1. BaTiO3 in Pm, monoclinic, neutral Vac_O (next to 1 Ti), 30-atom cell: DFT-PBEsol maximum host-atom displacement 0.335 angstrom
2. 4H-GaSe, two-dimensional structure, 2 layers: PET-OMat-S+D3(BJ) (machine-learned potential) cleavage energy 0.30 J/m^2
3. anti-CdCl2-type Cs2O: TPSS (remark: doubtful: it includes the strain energy of another functional's geometry) formation energy -0.99 eV per atom; vs observed: formation enthalpy = -82.7 kcal/mol (298 K)
4. LaTeF in P4/nmm, tetragonal: DFT (LDA) (remark: doubtful: it includes the strain energy of another functional's geometry) formation energy -2.85 eV per atom
5. ordered SnS1.25Se0.75 in R3m, rhombohedral: MACE-MPA-0 (machine-learned potential) elastic tensor component C44 20.12 GPa, Poisson's ratio (Voigt–Reuss–Hill average) 0.233, polycrystalline longitudinal sound velocity 3.686 km s⁻¹, transverse wave speed cT in a polycrystalline solid 2.176 km s⁻¹, ΘD (elastic) 244.1 K
6. ordered Ga0.75Al0.25As in P-42m, tetragonal, Fe_Ga (site 2 of 2), under -1.2% of biaxial strain in the (001) plane, 1 in 12: MS2 net spin magnetisation per cell 5 μ_B, largest local magnetic moment (spin contribution) 3.410 μ_B
7. HfSnS2Se2 in Pm, monoclinic, two-dimensional structure, 1 layer: DFT-HSE06 calculated lowest direct bandgap 1.112 eV
8. Cd2ZnSeTe2 in Imm2, (010) surface, 6.5 Å film: DFT-PBE calculated lowest direct bandgap 1.278 eV